First-principles data

ZrP2O6H2 (space group P-3m1, no. 164), (0001) in-plane biaxial strain of +0.8%; DFT-LDA; hole mass (harmonic mean over directions) 1.886 m_e
Rh4NiAl5 (space group P4/mmm); r2SCAN+rVV10; computed band gap 0.0 eV
BiGaCl6 (space group R-3, no. 148); PET-OMat-S+D3(BJ) (machine-learned potential); bulk modulus 31 GPa
CsRbZnH4 (space group Cmcm, no. 63); r²SCAN; shear modulus (Hill average) 10.94 GPa; Young's modulus (Hill average) 26.88 GPa; Poisson's ratio (Hill average) 0.228; longitudinal speed of sound in a polycrystal 2.816 km/s; transverse speed of sound in a polycrystal 1.671 km/s
NiGaSe2 (space group P-4m2, no. 115); PET-OMat-S (machine-learned potential); shear modulus (Hill average) 20.23 GPa; Young's modulus (Hill average) 54.72 GPa; elastic constant C11 88.30 GPa; elastic constant C12 39.21 GPa; elastic constant C13 55.05 GPa; elastic constant C33 82.71 GPa
ZrTaTi2V2Ru2 (space group P-4m2); optB88-vdW; net magnetic moment 0.0 μB per atom
BaNiO2 (space group Cmcm, no. 63), ε_biax = +2.4% in the (100) plane, all other strains zero; rigid-ion Morse (force field) (remark: doubtful: it relaxed to a cell whose proportions differ from the given one's by over 8%); energy relative to the unstrained cell 7.569 meV/atom; mean in-plane stress, positive in tension 2.775 GPa
CoIrCuZn (space group F-43m, no. 216); PET-OMat-S (machine-learned potential); lowest optical phonon at the zone centre (negative if imaginary) 127.1 cm⁻¹
TeO2Br2 (space group P4/mmm, no. 123); GGA-PBEsol; formation energy -0.5 eV per atom
Cu2MoSe4 (space group I-42m); r2SCAN+rVV10; computed band gap 1.0 eV
Y2IrNi3 (space group R-3m, no. 166); GGA-PBEsol; density of states within about 0.2 eV of the Fermi level 0.909 states/eV per atom
RbKCdO2 (space group I4mm, no. 107), (001) in-plane biaxial strain of -3%; DFT-LDA; hole mass (harmonic mean over directions) 1.958 m_e